Simulation summary

[r²SCAN+rVV10] lone iridium atom on a free-standing one-layer 1T-TiS₂ membrane with two S vacancies, one in each face and as near each other as possible, at its most stable site: perpendicular distance from the mid-plane of the sheet = 0.67 Å, Bader charge of Ir = -0.43 e, Hirshfeld moment on Ir = 0.02 Bohr magnetons, net spin magnetization = 2.99 Bohr magnetons, shortest Ir-S distance = 2.27 Å, shortest Ir-Ti distance = 2.38 Å
[r²SCAN+rVV10] one Sn atom on free-standing monolayer 1T-HfS2 with two S vacancies, one in each face and as close as they can be, where it lands (remark: this method missed its lab check): perpendicular distance from the mid-plane of the sheet = 2.19 Å
[r²SCAN+rVV10] lone Sb atom on a substrate-free pristine GaS single layer, at the highest point of the minimum-energy path through the sheet: perpendicular distance from the mid-plane of the sheet = 0.15 Å, Bader charge of Sb = 0.15 e, Hirshfeld moment on Sb = 0.27 Bohr magnetons, net spin magnetization = 1 Bohr magnetons, shortest Sb-S distance = 2.57 Å, shortest Sb-Ga distance = 2.61 Å
[r²SCAN+rVV10] one Ag atom on free-standing monolayer 1H-WS2 with two neighbouring empty S columns, at the transition state for passing through: perpendicular distance from the mid-plane of the sheet = 0.00 Å, Bader charge of Ag = -0.07 e, Hirshfeld moment on Ag = 0.11 Bohr magnetons, net spin magnetization = 1 Bohr magnetons, shortest Ag-W distance = 2.37 Å, shortest Ag-S distance = 2.67 Å